Simulation summary

When a substitutional F dopant in cubic diamond (carbon) (defect density 1e20 cm-3, -1 charge state, 2 unpaired spins, electron-phonon scattering not included) is calculated with PBEsol (partly with r2SCAN force constants) + T-matrix and Boltzmann transport (remark: the same calculation in r2SCAN missed its lab check on dopants that give free carriers; leaves out scattering by the defect's spin or reorientation; from a small supercell, whose images affect the defect strongly), the κL reduction at 300 K is 73 % and the defect contribution to the thermal resistivity at 300 K is 1.2 m K/kW.
When an O atom (of a hydroxyl; neighbours Zn at 2.04 Å (which has 5 O), Zn at 2.09 Å (4 O), In at 2.15 Å (6 O); H at 1.028 Å; 1.03 Å from the defect) at interstitial H (charge +1; as a hydroxyl; nearest metals Zn at 2.5 Å, Zn at 2.7 Å, In at 2.7 Å, Zn at 2.7 Å and Ga at 2.8 Å) in amorphous 1:3:6 indium-gallium-zinc oxide is calculated with r2SCAN meta-GGA (remark: such values missed their lab check; a learned potential made the glass; includes a lasting rearrangement of the glass; the sign means little, as η is near 1), the ¹⁷O NMR quadrupolar coupling parameter C_Q is 3.88 MHz and the quadrupolar asymmetry parameter ηQ is 0.79.
When the reaction Ru(EtCp)2 → C14H17Ru* + H* (by C-H scission, on the surface's metal atoms; Ru(EtCp)2 = bis(ethylcyclopentadienyl)ruthenium) at a full inhibitor layer of hexamethyldisilazane (bound by SiMe3(NHSiMe3) → Si2C6H18N* + ½ H2; 1.7 per nm²) on bare TiN(100) (1.78 nm² cell) is calculated with r2SCAN+rVV10 (remark: not checked against measurements; its electronic state is in doubt), the ΔETS (vs. separated reactants) is 1.35 eV, the activation energy from the adsorbed state is 2.40 eV, the ΔETS, inhibited minus uninhibited surface, each at its best site is 1.02 eV and the reaction energy before product desorption, relative to the separated reactants is 0.58 eV.
When a Ga atom (bonded to 4 O; 3.57 Å from the defect) at an O vacancy holding one H (charge -1; as H on metal; the missing O was bonded to 1 Ga and 2 Zn; nearest metals Zn at 1.8 Å, Zn at 2.1 Å, Zn at 2.7 Å, Zn at 2.7 Å and Ga at 2.9 Å) in amorphous Ga-Zn oxide (Ga:Zn = 1:5) is calculated with r2SCAN meta-GGA (remark: such values missed their lab check; a learned potential made the glass; metals trap two of the electrons, and in HSE06 such forms are almost never as stable as charge +1), the gallium-71 quadrupolar coupling C_Q is 10.7 MHz and the quadrupolar asymmetry parameter ηQ is 0.80.